First-principles data

[r2SCAN+rVV10] bare Ru(0001), band of the symmetric In-C stretch of CH3 bonded to In (one mode per cell) at the reacting site after the step InMe3 → InMe2* + Me*, 1.0 nm² cell (remark: the product may have lower forms): mean bond length ⟨r⟩ of the stretching bonds = 2.190 angstrom, interatomic force constant along the bond axis, from the Cartesian Hessian = 7.4 eV/Å²
[PBEsol] α-cristobalite SiO2(101) with 4.9 single silanols per nm², band of the C-C stretch of CH bonded to two C and Hf (the higher in wavenumber of 2 such; 2 modes per cell) at the reacting site before the step O-Hf(C5H5)(NMe2)(OH)* + H2O → O-Hf(C5H5)(OH)2* + HNMe2 (earlier: HfCp(NMe2)3 binds at O-H and loses NMe2 as HNMe2, then H2O replaces the grafted group's NMe2 with OH, releasing HNMe2), 1.6 nm² cell: mean bond length ⟨r⟩ of the stretching bonds = 1.419 angstrom
[r2SCAN+rVV10] amorphous InGaZnO4 with 6.9 OH/nm², band of the Si-Cl stretch of Cl bonded to Si (mixed with the Si-Si stretch of Si bonded to three Cl and Si; the higher in wavenumber of 2 such; one mode per cell) at the reacting site after the step O-H* + O-Si(SiCl3)Cl2* → (O)2Si(SiCl3)Cl* + HCl (earlier: Si2Cl6 binds at O-H and loses Cl as HCl; SiCl3 = trichlorosilyl), A_cell = 1.2 nm² (remark: one small patch, and a learned potential made the glass; the product may have lower forms): mean bond length ⟨r⟩ of the stretching bonds = 2.042 angstrom, interatomic force constant along the bond axis, from the Cartesian Hessian = 15.6 eV/Å², contribution of the assigned motion to the band = 38 %
[PBEsol] hydroxylated α-Al2O3(0001) (15.3 bridging OH/nm²), band of the O-H stretch of weakly hydrogen-bonded OH bonded to two Al (3 modes per cell) at the reacting site after the step O-H* + HfI4 → O-HfI3* + HI, A_cell = 1.4 nm² (remark: the product may have lower forms): mean bond length ⟨r⟩ of the stretching bonds = 0.975 angstrom